Computed values

crystal  system  theory  remark  electron affinity [eV]
ordered InTe0.5Se0.5  nanosheet  HSE06  doubtful  3.83
PtSeTe  nanosheet  PBE  doubtful  4.60
MoSe2  nanosheet, bilayer, one layer rotated by 180°, Se directly above Mo  PBE  -  3.97
NiBr2  nanosheet, double layer, interlayer rotation 180°, Br over a subsurface Br site  LDA  -  5.56
SbGaSe2S  nanosheet, bilayer, one layer rotated by 180°, Se directly above Sb  r2SCAN+rVV10  doubtful  4.81
InGaS2  sheet, two layers, turned 180°, S over a hollow  r2SCAN+D3(BJ)  doubtful  4.76
GaS  sheet  optB88-vdW  -  3.91
SnS2  nanosheet  PBE+D3(BJ)  -  5.17
Ge2Sb2S5  nanosheet, double layer, interlayer rotation 180°, S over a subsurface S site  r2SCAN+rVV10  -  4.78
In2SeS  sheet, two layers, parallel, S over a hollow  r2SCAN+D3(BJ)  doubtful  4.35
ordered AlSe0.5S0.5  nanosheet, bilayer, one layer rotated by 180°, Se directly above S  PBE+D3(BJ)  doubtful  4.16
ZrSSe  sheet  PBE+D3(BJ)  -  5.15
ordered HfNI0.5Br0.5  nanosheet  HSE06@PBE  doubtful  3.86
BiAsSe2Te  nanosheet, bilayer, one layer rotated by 180°, Te directly above Bi  PBE+D3(BJ)  doubtful  5.22
BN  nanosheet  rev-vdW-DF2  -  1.68
InGaSe2  sheet  r2SCAN+rVV10  doubtful  4.31
WSSe  nanosheet, parallel bilayer, Se-on-W stacking  PBE  doubtful  4.71
WS2  nanosheet, bilayer, parallel stacking, S over S  LDA  -  3.73
MoSSe  nanosheet, bilayer, one layer rotated by 180°, S directly above Mo  HSEsol  doubtful  3.52
Bi2Se3  sheet  TPSS  -  5.00
ScGaS3  nanosheet  PBE+D3(BJ)  doubtful  3.88
WSe2  nanosheet, bilayer, one layer rotated by 180°, Se directly above W  r2SCAN  -  3.70
Bi2SeTe2  sheet, two layers, turned 180°, Te over Te  HSE06  -  4.38
MoSeTe  nanosheet, bilayer, one layer rotated by 180°, Te directly above Mo  LDA  doubtful  4.81
ordered In0.5Ga0.5S0.5Se0.5  nanosheet  revPBE+D3(BJ)  -  4.32
MoTe2  nanosheet, two monolayers stacked with a 180° twist, tellurium above tellurium  HSE06@PBE  -  3.43
Sb2SeTe2  sheet, two layers, parallel, Se over Te  HSE06@PBE  doubtful  3.81
ZrAsBr  nanosheet, bilayer, parallel stacking, As over As  LDA  doubtful  3.90
PbBr2  nanosheet, bilayer, parallel stacking, Br over Br  HSE06@PBE  -  3.99
WSeTe  nanosheet, parallel bilayer, Te-on-W stacking  rVV10  doubtful  4.71
GeSe  sheet, two layers, parallel, Ge over Se  rev-vdW-DF2  doubtful  4.59
ZrSeTe  nanosheet, bilayer, 0° twist, Te at the hollow site  HSEsol  doubtful  5.13